Calculated properties

compound  symmetry  case  method  remark  result
P42/nmc-phase ZrO₂ whose cation sites are 6.25% Y and whose O sites are 1.56% vacant, the vacancies compensating the dopant  -  epitaxially strained to the (001) plane of the polar phase at -1% biaxial strain, in its own lowest-energy orientation, single Zr₃₀Y₂O₆₃ SQS  DFT-PBEsol  the same calculation in r2SCAN+rVV10 missed its lab check  energy relative to the polar Pca21 film -1.7 meV per formula unit
intralayer Ni interstitial in free-standing monolayer 1T-PtSe₂  -  -  rev-vdW-DF2  such values missed their lab check  transition level above valence band (0/-1) 1.20 eV; transition level below conduction band (0/-1) 0.11 eV; transition level relative to the vacuum level (0/-1) -4.67 eV
Au (gold)  #225  free-standing (111) nanofilm (thickness 1.43 nm), 6 ML thick  RPBE on rescaled r2SCAN geometries  not checked against measurements  excess energy over the bulk crystal (0 K) 0.083 eV/atom; excess energy per nominal surface area (0 K) 0.52 J/m²
SO(OH) → SO + OH (gas phase)  -  -  PBE0-D3(BJ)//ωB97X-D3(BJ)  not checked against measurements  bond dissociation energy at 0 K 2.86 eV
CH₂C(CH₂)OH* → CH₂C(CH)OH* + H* on Ni(111)  -  -  rev-vdW-DF2  this method missed its lab check  activation barrier from the adsorbed reactant 0.52 eV
tungstenite (tungsten(IV) sulfide)  #194  La_W  r2SCAN+rVV10  -  Bader charge of the La atom (defect charge -2) 1.50 e; Bader charge of the La atom (defect charge -3) 1.46 e
bare Mo(110) surface  -  reaction MoCl5 → MoCl4* + Cl* at a full inhibitor layer of 1,2,4-triazole (bound by triazole → C2H3N3*; 2.6 per nm²), less one molecule per cell,, surface cell area 1.54 nm², p = 10 Pa  transition-state theory on r2SCAN+rVV10  not checked against measurements; an upper limit; with estimated vibrations  log10 of the reaction probability per collision (400 °C) 0.0
α-quartz SiO2  P3221  interstitial Na, charge 0, spin 1/2, about C1 symmetry, nucleus: O with 2 Si at 1.60 to 1.76 Å and 1 Na at 2.42 Å, 1.76 Å from the atom with the most spin  hybrid DFT (HSE06)  this charge is never the stable one  isotropic ¹⁷O hyperfine coupling a -127 MHz; axial ¹⁷O hyperfine coupling b (A∥ = a + 2b) -18.5 MHz; quadrupole coupling eQVzz/h of ¹⁷O -4.08 MHz; field-gradient asymmetry η 0.76; net spin on the atom (in its Voronoi cell) 0.132 electrons; net s spin on the atom (in its PAW sphere) 0.014 electrons
noncentrosymmetric orthorhombic Pca2₁ polymorph of HfO₂  -  film orientation (001), biaxial strain 0%, switching mode uniform, path via tetragonal  r2SCAN+rVV10  this method missed its lab check; real films switch at far lower fields  intrinsic coercive field from the path's steepest slope (forward) 19.0 MV/cm; intrinsic coercive field from the path's steepest slope (backward) 19.1 MV/cm
Zn-substituted wurtzite Al₀.₆₇Sc₀.₃₃N, 6.25% on cation sites, with 2.08% of N sites vacant to compensate  -  σ = 0, Al₂₉Sc₁₆Zn₃N₄₇ SQS (one configuration), homogeneous P reversal, wurtzite → h-BN-like → inverted wurtzite  DFT (r2SCAN)  not checked against measurements  switching barrier 99.4 meV per formula unit; energy of the reversed state relative to the start, with the dopants left in place 23.9 meV per formula unit
a-Si₃N₄ slab terminated by NH₂ (4.3 nm⁻²) and NH (4.3 nm⁻²)  -  reaction N-H* + Hf(NMe2)4 → N-Hf(NMe2)3* + HNMe2 (Hf(NMe2)4 = tetrakis(dimethylamido)hafnium) at a full inhibitor layer of butylamine (bound by BuNH2 → C4H11N*; 1.7 per nm²), surface cell area 1.16 nm², p = 10 Pa  transition-state theory on HSE06-D3(BJ)//r2SCAN+rVV10  not checked against measurements; its edge-sharing tetrahedra may be unusually reactive; one patch of a glass that a learned potential made; the reference layer relaxed to a lower form; the slab has a lower form; with estimated vibrations  Arrhenius activation energy of the reaction from the adsorbed state (250 °C) 0.42 eV; log10 of the rate constant of the reaction from the adsorbed state in s⁻¹ (250 °C) 9.1; log10 of the reverse rate constant in s⁻¹ (250 °C) 6.7; log10 of the reaction probability per collision (250 °C) -3.8
diamond cubic Si  Fd-3m  Au on Si's site next to interstitial H, charge -1, spin 1/2, about C1 symmetry, nucleus: Si with 3 Si at 2.32 to 2.35 Å, 1 Au at 2.45 Å and 1 H at 2.62 Å, with the most spin  PBEsol on HSE06 geometries  the isotropic part lacks core polarization  isotropic ²⁹Si hyperfine coupling a -74.6 MHz; axial ²⁹Si hyperfine coupling b (A∥ = a + 2b) -20.4 MHz
reaction hfac* → CF3CCHC(CF3)O* + O* on Al-terminated θ-CuAl2(001)  -  hfac: hexafluoroacetylacetonate  rev-vdW-DF2  not checked against measurements; the surface itself rearranges  reaction energy (each species adsorbed separately) -1.23 eV
(2×2)-O_hcp/Ru(0001) at θ_O = 0.25  -  surface Ru atom (bonded to O and 9 Ru, and to C and W of the adsorbate; 1.1 Å below the adsorbate-free surface's top heavy atom; one of 2 alike) beside reacted W(CO)6 (split into C5O5W (on Ru) and CO (on Ru)), adsorbed at a surface density of 0.99 × 10¹⁴ per cm²  r2SCAN+rVV10  other products may be lower  bond length Ru-O 2.05 Å; shortest bond length Ru-Ru 2.64 Å; longest bond length Ru-Ru 2.82 Å; bond length Ru-C (to the adsorbate) 2.33 Å; bond length Ru-W (to the adsorbate) 2.74 Å
bare W(110)  -  reaction Ru(tmm)(CO)3 → Ru(tmm)(CO)2* + CO* (Ru(tmm)(CO)3 = tricarbonyl(trimethylenemethane)ruthenium) at a full inhibitor layer of trimethoxy(propyl)silane (bound by Si(nPr)(OMe)3 → SiC5H13O2* + CH2O* + ½ H2; 2.0 per nm²), 1.48 nm² cell  optB88-vdW//r2SCAN+rVV10  not checked against measurements; a spectator ligand has slipped on or left its metal; other bonds change too; the inhibitors move aside, over an unknown barrier  reaction energy (from the separated reactants to the adsorbed products) 0.08 eV
amorphous fluorinated silicon oxide (SiOF) with 7 at.% fluorine (simulation cell Si₃₆F₈O₆₈)  -  reaction Si-O + HCl → Si-Cl + H-O of one molecule with one Si-O bond, one site chosen for a low-lying TS, d(Si–O) = 1.62 Å, ∠Si–O–Si = 131°, 4 O on the attacked Si, 2 Si on the leaving O  transition-state theory on r2SCAN+rVV10  not checked against measurements; the glass is a bond-switching model; rough, as the saddle's unstable mode wasn't resolved; leaves out any barrier to the bond's final parting; a higher saddle may lie on the way; no tunnelling or back reaction  log10 of the prefactor in s⁻¹ (including the zero-point term, 25 °C) 11.3; log10 of the rate constant in s⁻¹ (once the molecule is beside the bond, 400 °C) 2.5; log10 of the rate per bond in s⁻¹ (in equilibrium with the gas at 1 bar, 400 °C) -1.8; log10 of the prefactor in s⁻¹ (including the zero-point term, 400 °C) 11.4; log10 of the rate constant in s⁻¹ (once the molecule is beside the bond, 900 °C) 6.3; log10 of the rate per bond in s⁻¹ (in equilibrium with the gas at 1 bar, 900 °C) 1.2